Computed values

Crystal & Space group & System & Theory & Result & experimental value \\
\hline
NbAs2 & C2/m & +4.5% shear strain between [010] and [100] & DFT-LDA & DOS within ~0.2 eV of E$_F$ 0.101 states/eV per atom; E(ε) − E(0) 9.599 meV atom⁻¹; shear stress τ 3.892 GPa & - \\
wurtzite GaN & P6$_3$mc, no. 186 & 7.5 GPa & PBE0@PBE & calculated electronic band gap 3.9 eV & GaN (2H, P63mc) at ambient pressure: band gap = 3.4 eV \\
Ti2CoNi3Si6 & Amm2 & - & DFT (PBE) & DOS within ~0.4 eV of E$_F$ 0.325 states/eV per atom & - \\
GaAlP$_2$ & Pmc2$_1$, no. 26 & - & DFT (PBE) & longest center-to-vertex distance in the Ga coordination polyhedron 2.394 Å & - \\
Zr$_3$Si$_3$N$_8$ & R3, no. 146 & - & DFT (PBE) & incompressibility 150 GPa & - \\
Pt4GeV & P-6m2 & -2.4% biaxial strain in the (0001) plane & DFT-LDA & net magnetic moment μ 0.2 Bohr magnetons per atom & - \\
TaSe2 & - & sheet, -3% uniaxial strain along a shortest lattice vector & PET-MAD-S 1.6 (machine-learned potential) & E(ε) − E(0) 7.201 meV atom⁻¹; uniaxial membrane stress (negative in compression) -2.186 N/m & - \\
GaAlSb2 & Cm & Cm order with 39% unlike pairs & r2SCAN meta-GGA & calculated electronic band gap 0.9 eV & - \\